Compound; Symmetry; Case; Theory; Remark; Result
orthorhombic Gd2Ni2O5 (gadolinium nickel oxide); Ima2; -; r2SCAN+U; -; calculated band gap 1.62 eV
Sc2SiTe; R-3m; temperature: 300, mass of: Te, mass: 28.1; Boltzmann equation in the hybrid HSE06, with Te's mass set to 28.1; "without scattering by electrons; metallic, and in good metals electrons carry most of the heat; the lattice part leaves out scattering by electrons, so may be too high"; "HSE06 phonon thermal conductivity in the b direction at 300 K from Boltzmann transport theory with one element's mass artificially altered 18.67 W/(m K); c-axis lattice thermal conductivity κ_l at T = 300 K from Boltzmann transport with the HSE06 hybrid functional and a modified mass for one element 16.77 W/(m K)"
scheelite-type silver pertechnetate; -; -; r2SCAN; -; "crystal density 5.52 g/cm³; E_hull (compound itself excluded from the hull) -154 meV/atom; crystal binding energy relative to isolated atoms 4.64 eV/atom"
rhombohedral TiNb3O6 (titanium niobium oxide); R-3; (3-1-21)-oriented surface; r2SCAN+U+rVV10; -; surface energy σ 1.36 J m-2